When Ba$_{3}$SSe$_{2}$ [P$\bar{3}$m1] is calculated with rSCAN, the theoretical minimum vertical band gap is 2.534 eV.

We ran HISS on ScAuAg$_{2}$ [I4/mmm] and found that its D(E) averaged from about 0.2 eV below to about 0.2 eV above E$_{F}$ is 0.266 states/eV per atom and its average Fermi velocity is 8.228 10⁵ m/s.